H/Ge(100)-(2×1) with H-Ge-Ge-H dimers, etch step (*Ge)2(*GeH)Ge(CH3) + H2O(g) → (*Ge)2Ge(CH3)(OH) + *GeH2 (H2O breaking the Ge-Ge dimer bond), computational cell spanning 1.28 nm² in the surface plane; r²SCAN+rVV10; transition-state shift in the cell's outward dipole moment, referenced to the surface before the step 0.01 e Å; q_Hirshfeld(reacting O, TS) -0.19 e; q_Hirshfeld(reacting H, TS) 0.09 e; Δμ⊥ per cell (initial surface → adsorbed products, outward positive) 0.08 e Å